DFT results

| Formula | Symmetry | Case | Functional | Remark | Result | expt. |
|---|---|---|---|---|---|---|
| tetragonal silver gallium sulfide | - | (110) slab, 4.1 Å thick | PBE0@PBE | - | theoretical electronic band gap 4.30 eV | bulk AgGaS2 (I-42d): band gap = 2.7 eV |
| Ti3HfSi8 | Amm2 | - | r²SCAN+rVV10 | - | N(E) within ~0.4 eV of EF 0.261 states/eV per atom | - |
| InRbS2 | I-42d | (110) slab, 10.4 Å thick | DFT-PBEsol | - | average nearest-neighbor distance 2.619 Å; extent of the slab's atomic coordinates along the surface normal 9.115 Å; minimum interatomic distance 2.310 Å | - |
| HfZrSe2Te2 | C2/m | sheet, 2 layers | rVV10 | - | work function φ 5.03 eV | - |
| ZnBa2O3 | C2/c | (001) slab, 12.4 Å thick | revTPSS | - | VBM depth below vacuum 4.07 eV | - |
| sodium yttrium sulfide | R-3m | (11-20) slab, 8.0 Å thick | revPBE | doubtful: it includes the strain energy of another functional's geometry | surface energy per unit area 0.69 J/m^2 | - |
| ZnHgTe2 | R3m | (11-20) slab, 6.7 Å thick | DFT-r2SCAN | - | theoretical electronic band gap 1.39 eV | - |
| Al2CuPt | P4/mmm | Ir substitutional on Pt (IrPt), doped with 25% iridium | DFT-PBEsol | - | N(E) within ~0.4 eV of EF 0.281 states/eV per atom | - |
| BiSbSTe2 | R3m | two-dimensional crystal, 1 ML | PBE+D3(BJ) | - | average electron effective mass 0.10 m₀ | - |
| AlBiIn3Sb3 | R3m | Zn substitutional on Al (ZnAl), site fraction 1/4 | DFT-PBE | - | a 4.633 Å; c-axis length 45.87 Å; avg. dopant–NN distance (4 neighbors) 2.726 Å; change in average atomic volume -0.514 % | - |
| Ru2GeSi | P21 | - | DFT-PBEsol | - | a 4.755 Å; unit-cell parameter b 4.763 Å; c-axis length 4.770 Å; D_calc 9.312 g/cm3; average nearest-neighbor distance 2.412 Å; β (conventional cell) 90.95 degrees | - |
| Cd8S7Se | Cmmm | neutral S-site vacancy (VS) (site 3 of 3), 32-atom supercell | DFT-PBEsol | - | theoretical HOMO-LUMO gap 0.000 eV | - |